Calculated properties

crystal	system	functional	remark	result
an N vacancy with added O near the interface of Si2N2O on Si(001)	0.2 Å into the Si from interface 1	HSE	one site in one model; this method missed its lab check	isotropic Si-29 hyperfine coupling of the atom with the most spin (charge state 0) -112.7 MHz
near-interface Si vacancy in Al₂O₃/Si(001)	1.8 Å into the Si from interface 2, the lower (001) face of Si against Al2O3, at a site bonded to 4 Si	HSE	one site in one model; this method missed its lab check	isotropic Si-29 hyperfine coupling of the atom with the most spin (charge state +1) -248.7 MHz
O on C's site with added H near the interface of nitrided SiO2 on the polar faces of 4H-SiC	6.8 Å into the 4H-SiC from interface 1, the Si face, (0001), of 4H-SiC against nitrided SiO2	HSE	one site in one model; the passivant doesn't stay bonded at the defect; this method missed its lab check	isotropic Si-29 hyperfine coupling of the atom with the most spin (charge state 0) -424.0 MHz
interstitial O in the SiO₂/Si(001) interface region	depth 0.4 Å in Si (interface 1), bonded to 2 Si in charge state +2 and to 2 Si in charge state -2	HSE	one site in one model; its rebonding leaves an atom further out short of a bond; this method missed its lab check	isotropic Si-29 hyperfine coupling of the atom with the most spin (charge state -1) -293.8 MHz
Au on Si's site with added H near the interface of Si4O5N2 on Si(001)	3.4 Å into the Si from interface 1	HSE	one site in one model; this method missed its lab check	isotropic Si-29 hyperfine coupling of the atom with the most spin (charge state +1) -80.2 MHz